## ruthenium monoaluminide (space group P2_13)
DFT-LDA results
density of states within about 0.2 eV of the Fermi level: 0.744 states/eV per atom

## HfZrVTiO8 (space group Cmm2)
rSCAN results
remark: doubtful: it includes the strain energy of another functional's geometry
energy of formation: -3.37 eV/atom